Calculated properties

[r²SCAN] LuTa₃O₉ (No. 62): maximum phonon frequency = 932 cm-1, highest long-wavelength LO phonon frequency ωLO = 932 cm-1, average phonon frequency = 378 cm-1, Debye temp. (from avg. phonon frequency) = 725 K, widest phononic band gap = 0 cm-1, vibrational zero-point energy = 70.3 meV per atom
[r²SCAN] CaZnSbF (P4/nmm): vibrational Helmholtz free energy at 50 K = 28 meV per atom, vibrational Helmholtz free energy at 100 K = 24 meV per atom, vibrational Helmholtz free energy at 200 K = 3 meV per atom, vibrational Helmholtz free energy at 298 K = -30 meV per atom, vibrational Helmholtz free energy at 600 K = -171 meV per atom, vibrational Helmholtz free energy at 1000 K = -419 meV per atom
[r²SCAN+U and HSE06] Ni₂FeSbO₆ (No. 146) (remark: signs depend on the cell's orientation): piezoelectric coefficient d11 = -0.2 pC/N, piezoelectric coefficient d14 = 0.4 pC/N, piezoelectric coefficient d15 = 5.5 pC/N, piezoelectric coefficient d22 = 1.4 pC/N, piezoelectric coefficient d31 = 0.2 pC/N, piezoelectric coefficient d33 = 0.4 pC/N
[r²SCAN + spin-orbit coupling] high-temperature hexagonal barium monoaluminate, electron transport: largest ratio of power factor to scattering time at 300 K = 2.8 ×10¹⁰ W/(m K² s), largest ratio of power factor to scattering time at 600 K = 8.1 ×10¹⁰ W/(m K² s), largest ratio of power factor to scattering time at 900 K = 14 ×10¹⁰ W/(m K² s)